Calculated properties

formula; space group; case; method; remark; result
HfO2; Pca2_1, no. 29; Vac_O-Vac_Hf associate, charge -1, spin 1/2, on the O site with 3 Hf at a mean 2.10 Å, about C1 symmetry, nucleus: Hf with 7 O at 2.03 to 2.25 Å, 2.08 Å from the atom with the most spin; HSE06; "this charge is never the stable one; the electron may be partly the host's own; the isotropic part lacks core polarization"; "¹⁷⁷Hf A-tensor eigenvalue of smallest magnitude -21.3 MHz; principal component of A(¹⁷⁷Hf) with the second-largest magnitude -22.6 MHz; ¹⁷⁷Hf principal hyperfine coupling constant (largest in magnitude) -23.3 MHz"
Ti-site co-substituted SrTiO3 perovskite (1 Al + 1 Nb, 8-f.u. cell); -; lowest in energy of the configurations tested, no applied stress, space group Pm; PBEsol; not checked against measurements; theoretical electronic band gap 1.9 eV
gaseous Ti(OiPr); -; name: isopropoxotitanium; CCSD(T)//ωB97X-D3(BJ); "not checked against measurements; a ground state's spin is unsure"; "IE_v 6.17 eV; AIE 5.86 eV; VEA 0.85 eV; adiabatic electron affinity (EA_a) 0.91 eV"
amorphous InGaZnO4; -; "O atom (bonded to 1 In, 1 Ga and 2 Zn; 2.91 Å from the defect) at an O vacancy holding one H (charge +1; as H on metal; the missing O was bonded to 1 Ga and 2 Zn; nearest metals Zn at 1.8 Å, Zn at 2.6 Å, Ga at 3.5 Å, Zn at 3.6 Å and Zn at 3.6 Å)"; LAK on r2SCAN geometries; "such values missed their lab check; a learned potential made the glass; includes a lasting rearrangement of the glass"; ¹⁷O quadrupolar coupling constant C_Q -2.90 MHz